DFT results

* low-density non-crystalline InGaZnO4 (mass density 5.53 g/cm³), O atom (bonded to 1 In, 1 Ga and 2 Zn; 2.68 Å from the defect) at interstitial H (charge -1; as a hydroxyl; nearest metals In at 2.5 Å, Ga at 2.6 Å, In at 2.8 Å, In at 2.8 Å and Zn at 2.9 Å): LAK on r2SCAN geometries (remark: such values missed their lab check; a learned potential made the glass; it may ionize in a larger cell; metals trap two of the electrons, and in HSE06 such forms are almost never as stable as charge +1) quadrupole coupling C_Q of ¹⁷O 2.04 MHz